| formula | symmetry | case | theory | remark | work function Φ [eV] |
|---|---|---|---|---|---|
| Sn₂Pd₄ScMg | R3̄m | (112̄0) facet, 4.6 Å slab | r2SCAN+SOC | - | 3.98 |
| AgAu₄Pd₄ | - | slab model of the (100) surface, thickness: approx. 8 Å, indexing: ordered cell, substitution: Cu for outermost Au | SCAN+rVV10 | - | 4.85 |
| AgAuSc | I4mm | (110) facet, 7.4 Å slab | TM | - | 4.16 |
| PtAuAg2 | R-3m | (11-20) surface, 4.2 Å film | DFT-PBEsol | - | 4.84 |
| Mn₂YSi₂ | I4/mmm | (100) facet, 7.7 Å slab | HSE12 | doubtful | 4.18 |
| CuPdHf₄ | P4/mmm | (110) facet, 4.5 Å slab | DFT-HSE06 | - | 3.83 |
| Fe5Pt4Pd | P4/mmm | (101) surface, 10.6 Å film | DFT-HSE06 | - | 4.53 |
| RuMo₂V₃ | Cmmm | (010) facet, 12.8 Å slab | DFT-HSE06 | - | 4.46 |